First-principles data

tetragonal Al3Li (#139) by r2SCAN -> formation energy -0.07 eV per atom
NbAl5 (R32) by PBEsol -> formation energy -0.24 eV per atom